DFT results

Crystal  Symmetry  Method  Result
Ca2IrCu2  C2/c  DFT (r2SCAN)  width of the hyperbolic region 0.00 eV; mean imaginary part of the interband dielectric function from 800 to 2500 nm 30
Be2SrAsP  I4mm  DFT (r2SCAN)  Be quadrupolar coupling constant C_Q (absolute value) 0.030 MHz; highest nuclear quadrupole resonance frequency of beryllium 0.015 MHz; principal EFG component V_zz at the As site 0.71 ×10²¹ V/m²; EFG asymmetry (As) 0.00; As quadrupolar coupling constant C_Q (absolute value) 5.31 MHz; highest nuclear quadrupole resonance frequency of arsenic 2.65 MHz
Sn2Al3AgCa3  P-62m  DFT (r2SCAN)  average Bader volume of Ca 14.4 Å³; average Bader volume of Ag 30.2 Å³; average Bader volume of Al 19.3 Å³; average Bader volume of Sn 39.5 Å³
BeOs4Ti5  P4/mmm  DFT (r2SCAN)  atomic volume 14 A^3/atom